Compound  Space group  Functional  Gap slope with pressure [meV/GPa]  Calculated gap slope with log volume [eV]  Calculated least direct gap slope with log volume [eV]  Hydrostatic bulk modulus [GPa]
C₁₂H₁₀Li₂O₆  C2/c  r²SCAN+rVV10  -66.2  1.55  1.55  23.4
CaCo2O4  Pnma  r²SCAN+U  7.1  -1.53  -1.53  215